First-principles data

Formula & System & Functional & Remark & (+1/0) charge transition level above the VBM of Si$_{0.5}$Ge$_{0.5}$ [eV] \\
\hline
normal Si–Si bond plus one extra F atom near the interface of SiO$_{2}$ with Si$_{0.5}$Ge$_{0.5}$(001) pseudomorphically strained to Si & in the Si$_{0.5}$Ge$_{0.5}$, 1.6 Å away from interface 1 & r2SCAN & one site in one model; a metastable level in HSE06; the passivant doesn't stay bonded at the defect; its depth differs with its charge; the same calculation in HSE06 missed its lab check & 0.25 \\